Computed values

Calculations on polar orthorhombic (Pca21) HfO2 with In on 6.25% of the cation sites and compensating vacancies on 1.56% of the O sites ((001) film at +2% biaxial strain, one quasi-random Hf30In2O63 cell, single domain, axis 1 the long one and 3 along the polarization as counted from fluorite) with PBEsol (remark: not checked against measurements) yield a piezoelectric stress coefficient e33 of -1.76 C/m2, a piezoelectric stress coefficient e31 of -2.62 C/m2, a piezoelectric stress coefficient e32 of -1.53 C/m2, a piezoelectric stress coefficient e15 of -0.44 C/m2 and a piezoelectric stress coefficient e24 of 0.47 C/m2.
With detailed balance with unit sticking on r2SCAN+rVV10//rev-vdW-DF2, we obtain for HN(CH3)2* on TiSi2(131) (C54 phase, Si/Ti termination, cell with a < b < c) (remark: the same calculation in rev-vdW-DF2 missed its lab check on binding energies) a log10 of the desorption rate constant in s⁻¹ at 200 °C of -1.6, a log10 of the desorption rate constant in s⁻¹ at 300 °C of 1.5 and a log10 of the desorption rate constant in s⁻¹ at 400 °C of 3.7.
With HSE06 (relaxed in HSE06), we obtain for H_i defect in amorphous In-Ga oxide, cation ratio In:Ga = 1:2 (180-atom supercell, sample 1) (remark: a learned potential made the glass; the activation energy is too high, to judge by measurements; the highest saddle's energy is only estimated) a long-range migration barrier from the lowest-energy site, charge state +1 of 1.49 eV.
With HSE06 (relaxed in HSE06), we obtain for F on O's site in amorphous Ga-Zn oxide (Ga:Zn = 2:1) (at an O site originally bonded to Ga at 1.84 Å, Ga at 1.86 Å, Ga at 1.89 Å) (remark: a learned potential made the glass; not checked against measurements; one site in one model) an O-vacancy filling reaction energy vs. ½F2 (q_empty = 0, q_filled = +1, EF at CBM, favorable below zero) of -3.77 eV and an O-vacancy filling reaction energy vs. ½F2 (q_empty = +2, q_filled = +1, EF at CBM, favorable below zero) of -5.04 eV.
Calculations on Zn16Nb in Cmcm with rev-vdW-DF2 yield an average volume per atom of 14.9 Å3/atom.
Calculations on substoichiometric polar Pca2_1 Hf0.5Zr0.5O2 with uncompensated oxygen vacancies occupying 3.12% of the O sublattice ((111) epitaxial film, +2% biaxial strain, alloy modeled by one Hf16Zr16O62 SQS) with r2SCAN+rVV10 (remark: not checked against measurements) yield a mean static dielectric constant at fixed strain of 25.2, a clamped out-of-plane dielectric constant of the film (static) of 23.6, an average ion-clamped dielectric constant ε∞ of 5.28, a static dielectric tensor component ε11 at fixed strain, with 1 along the long axis a of 21.6, a clamped static relative permittivity along b of 27.2 and a static k value along the polar c axis at fixed strain of 26.7.
With rev-vdW-DF2, we obtain for SiF3 adsorbed on Ni/Si-terminated NiSi(111) a sum of net atomic Bader charges over the adsorbate of -0.30 e, a ΔΦ upon adsorption (1 adsorbate per 1.16 nm²) of 0.48 eV and a largest harmonic frequency of the adsorbed species of 900 cm⁻¹.
With r2SCAN+rVV10, we obtain for a C atom (in CH3; bonded to 3 H, and to Si of the surface) of reacted AlMe3 (split into C2H6Al (on F and O) and CH3 (on Si)) on amorphous SiO2 with 4.1 F per nm² (coverage 0.69 per nm²) (remark: one small patch, and a learned potential made the glass; the surface is metastable, as it has a lower form; other products may be lower) a length of the C–H bond of 1.09 Å, a d(C–Si_surf) of 1.82 Å and a vertical position with respect to the top non-H surface atom prior to adsorption of 0.0 Å.